With DFT (PBEsol), we obtain for PdGe (P213) a density of states N(E) averaged over approximately EF ± 0.2 eV of 0.323 states/eV per atom. Calculations on Zr2Cr2WRe (C2/m) with PBE+rVV10L yield a density of states N(E) averaged over approximately EF ± 0.2 eV of 0.590 states/eV per atom. With revPBE, we obtain for NiCuAl3 (P-3m1) (in the unit cell of PtCuAl3) a density of states N(E) averaged over approximately EF ± 0.2 eV of 0.203 states/eV per atom. Calculations on Pt2IrNiSi4 (Pm) (uniaxial [001] strain of +3%, laterally clamped) with DFT (LDA) yield a density of states N(E) averaged over approximately EF ± 0.2 eV of 0.277 states/eV per atom. With MS2, we obtain for LiNiAl2 (Fm-3m) (at a pressure of 2 GPa) a density of states N(E) averaged over approximately EF ± 0.2 eV of 0.243 states/eV per atom and an avg. Fermi velocity vF of 9.440 10⁵ m/s. With vdW-DF-cx, we obtain for CuInF4 (R-3m) (remark: doubtful) a density of states N(E) averaged over approximately EF ± 0.2 eV of 0.405 states/eV per atom and a near-EF spin polarization of -67.35 %. Calculations on CoNi3Ge4 (Pm) with DFT (PBE) yield a density of states N(E) averaged over approximately EF ± 0.2 eV of 0.329 states/eV per atom. With DFT (LDA), we obtain for phosphorus (P) (Cmce) (+0.8% biaxial strain parallel to (010)) a density of states N(E) averaged over approximately EF ± 0.2 eV of 0.049 states/eV per atom. With revPBE, we obtain for LiAuB2C2 (P-3m1) a density of states N(E) averaged over approximately EF ± 0.2 eV of 0.269 states/eV per atom. Calculations on InGaO2 (R3m) with DFT (PBE) yield a density of states N(E) averaged over approximately EF ± 0.2 eV of 0.116 states/eV per atom. With LAK, we obtain for NaSrTa2O6 (Cmmm) (-1% biaxial strain parallel to (001)) a density of states N(E) averaged over approximately EF ± 0.2 eV of 0.187 states/eV per atom, a strain energy of 2.582 meV/atom and an average of the two in-plane principal stresses (tension taken as positive) of -2.795 GPa. With revTPSS, we obtain for Nb6CoCu (Pm-3) (+1.6% uniaxial strain along [001], other dimensions held) a density of states N(E) averaged over approximately EF ± 0.2 eV of 0.971 states/eV per atom. With DFT (PBEsol), we obtain for HfWN2 (P-6m2) a density of states N(E) averaged over approximately EF ± 0.2 eV of 0.318 states/eV per atom and an avg. Fermi velocity vF of 2.740 10⁵ m/s. Calculations on rutile WO2 (P42/mnm) with DFT (PBEsol) (remark: doubtful) yield a density of states N(E) averaged over approximately EF ± 0.2 eV of 0.247 states/eV per atom. With DFT (PBE), we obtain for a 2D sheet of LaZrBr2 (biaxial in-plane strain ε = +1.2%) a density of states N(E) averaged over approximately EF ± 0.2 eV of 1.183 states/eV per atom, a strain energy of 1.902 meV/atom and an average in-plane stress σ2D (+ tensile, − compressive) of 0.814 N/m. Calculations on Ca2CuO2Cl2 (I4/mmm) with DFT (LDA) yield a density of states N(E) averaged over approximately EF ± 0.2 eV of 0.127 states/eV per atom.